Crystal & Case & Theory & Remark & Result \\
\hline
amorphous SiO2 with 4.1 OH/nm² & reaction O-[C3H9Si]* + MoOCl4 → O-MoCl4(O[C3H9Si])* at a full inhibitor layer of (dimethylamino)trimethylsilane (bound by SiMe3(NMe2) + H* → SiC3H9* + C2H7N; 2.8 per nm²), 1.45 nm² cell, gas at 10 Pa & transition-state theory on optB88-vdW//r2SCAN+rVV10 & not checked against measurements; one patch of a glass that a learned potential made; the slab has a lower form; with estimated vibrations & E_a(from adsorbed state, 400 °C) in the Arrhenius rate law 1.83 eV; log10 of the first-order rate constant for reaction of the adsorbed species, in s⁻¹, at 400 °C -2.0; log10(k_rev/s⁻¹) at 400 °C 2.2; log10 of the one-way (forward) rate per site in s⁻¹ at 400 °C, with no reverse reaction -10.5 \\
pristine Ru(0001) & reaction [C2H2O2]H* + RuO4 → [C2H2O2]ORuO2(OH)* at a full inhibitor layer of acetic acid (bound by AcOH → C2H3O2* + ½ H2; 7.6 per nm²), 1.57 nm² cell, gas at 10 Pa & transition-state theory on r2SCAN+rVV10 & not checked against measurements; each molecule is taken to wait as the bound ion; from a constrained structure, not a true saddle; the adsorbed precursor is ionized, so this holds only at about one per cell; with estimated vibrations & E_a(from adsorbed state, 250 °C) in the Arrhenius rate law 1.31 eV; log10 of the frequency factor for reaction of the adsorbed molecule in s⁻¹ at 250 °C 11.4; log10 of the first-order rate constant for reaction of the adsorbed species, in s⁻¹, at 250 °C -1.2; log10 of the one-way (forward) rate per site in s⁻¹ at 250 °C, with no reverse reaction -2.4 \\
β-Si3N4(0001) slab with coverages of 6.0 nm⁻² for Si-H and 6.0 nm⁻² for NH & reaction Si-H* + HfCl4 → Si-Cl* + HfHCl3, 1.50 nm² cell, gas at 10 Pa & transition-state theory on optB88-vdW//r2SCAN+rVV10 & r2SCAN+rVV10 missed its lab check on sticking probabilities & E_a(from adsorbed state, 250 °C) in the Arrhenius rate law 1.65 eV; log10 of the first-order rate constant for reaction of the adsorbed species, in s⁻¹, at 250 °C -4.5; log10(k_rev/s⁻¹) at 250 °C 5.6; log10 of the reaction probability per impingement at T = 250 °C -14.8 \\
pristine W(110) & reaction Hf(NEtMe)4 → C12H31HfN4* + H* (by C-H scission; Hf(NEtMe)4 = tetrakis(ethylmethylamido)hafnium) at a full inhibitor layer of pyridine (bound by pyridine → C5H4N* + ½ H2; 4.7 per nm²), less one molecule per cell,, 1.48 nm² cell, gas at 10 Pa & transition-state theory on rev-vdW-DF2//r2SCAN+rVV10 & not checked against measurements; the inhibitors move aside, over an unknown barrier; with estimated vibrations & E_a(from adsorbed state, 250 °C) in the Arrhenius rate law 1.47 eV; log10 of the first-order rate constant for reaction of the adsorbed species, in s⁻¹, at 250 °C -4.8; log10(k_rev/s⁻¹) at 250 °C 3.6; log10 of the reaction probability per impingement at T = 250 °C -17.3 \\
amorphous Al2O3 with 7.2 OH/nm² & reaction O-H* + MoO2Cl2 → O-MoO2Cl* + HCl at a full inhibitor layer of ethanethiol (bound by EtSH + OH* → C2H5S* + H2O; 4.5 per nm²), less one molecule per cell,, 1.11 nm² cell, gas at 10 Pa & transition-state theory on rev-vdW-DF2//r2SCAN+rVV10 & not checked against measurements; one patch of a glass that a learned potential made; the slab has a lower form; with estimated vibrations & E_a(from adsorbed state, 400 °C) in the Arrhenius rate law 0.57 eV; log10 of the first-order rate constant for reaction of the adsorbed species, in s⁻¹, at 400 °C 9.0; log10(k_rev/s⁻¹) at 400 °C 11.1; log10 of the reaction probability per impingement at T = 400 °C -1.9 \\